First-principles data

When Nb5AlSb3 [P63/mcm] is calculated with r2SCAN meta-GGA, the ΔHf is -0.20 eV/atom. When La2Ti3O9 [I4/mcm] is calculated with r2SCAN meta-GGA, the calculated density is 5.33 g/cm3, the formation energy with respect to competing phases is 9 meV atom⁻¹ and the energy of cohesion is 6.96 eV/atom. When Mg2MnNi2Cu [Cmcm] is calculated with r2SCAN meta-GGA, the cell volume per atom is 13.9 Å^3/atom. When the (010) surface of Er3Ru2GaGe2 [Cmcm] is calculated with RPBE, the N adsorption energy (RPBE) is -1.08 eV. When Mo23Rh4Al3 [P4/mmm] is calculated with r2SCAN meta-GGA, the specific surface energy of the easiest face in its most favourable termination is 2.99 J/m^2. We ran r2SCAN+U on La7Ni8InO16(O2)8 [P1] and found that its calculated density is 5.62 g/cm3 and its formation energy with respect to competing phases is 189 meV atom⁻¹. When KLa4Zn2GeAsO5 [P21/m] is calculated with HSE06 hybrid DFT, the theoretical lowest direct bandgap is 1.04 eV. When Ta6SnTe [Cmcm] is calculated with r2SCAN meta-GGA, the ΔHf is -0.02 eV/atom. We ran r2SCAN+rVV10 on Ag4PbCd2SnS8 [P-4] and found that its bulk modulus B0 is 59 GPa. We ran G0W0 with spin-orbit coupling on CdZn2SiAs2S2 [P-4m2] and found that its theoretical bandgap energy is 1.43 eV. We ran r2SCAN meta-GGA on WPt3 [C2/m] and found that its cell volume per atom is 15.2 Å^3/atom. We ran r2SCAN meta-GGA on MgCdO2 [Pna21] and found that its ΔHf is -2.02 eV/atom. When TiV2W [Fm-3m] (face: (1 1 0)) is calculated with r2SCAN meta-GGA, the surface energy of the most stable (110) termination is 2.32 J/m^2. We ran r2SCAN+U on LiMg14Ni4MoO20 [P21/m] and found that its bulk modulus B0 is 172 GPa. We ran r2SCAN+rVV10 on Cs2NaGdH6 [Fm-3m] and found that its bulk modulus B0 is 19 GPa. We ran HSE06, as a correction to r2SCAN+rVV10 on a (0001) slab of Mg2Ga4O2S5Cl2 [P-3m1] (against: water) and found that its IP (HSE06) is 9.15 eV and its EA (HSE06) is 7.46 eV. When a (100) slab of LiGdMo2O8 [P2/c] (another cut) is calculated with r2SCAN meta-GGA (remark: perhaps lowered by a distortion), the surface energy is 0.54 J/m^2. We ran r2SCAN meta-GGA on chalcopyrite MgSiAs2 and found that its net magnetic moment μ is 0.00 μ_B/atom. We ran r2SCAN+rVV10 on NiNb3F18 [P-1] and found that its ΔHf is -3.09 eV/atom. When LiNi8Ga3O16 [C2] is calculated with r2SCAN meta-GGA, the formation energy with respect to competing phases is 24 meV atom⁻¹. In the lab, B2S3 (phase not stated) shows a formation enthalpy of -240.6 kJ/mol (298 K). When B2S3 [Cc] is calculated with r2SCAN meta-GGA, the ΔHf is -0.42 eV/atom. We ran r2SCAN meta-GGA on Sn3GeMo4O16 [Pm] and found that its cell volume per atom is 17.6 Å^3/atom. Experimentally, YF3 (Pnma) has a formation enthalpy of -410.7 kcal/mol (orthorhombic, 298 K). We ran r2SCAN meta-GGA on orthorhombic YF3 and found that its ΔHf is -4.49 eV/atom. We ran DFT (PBEsol) on a (0001) slab of Sn4SbTe2 [R-3m] and found that its electron work function is 5.08 eV.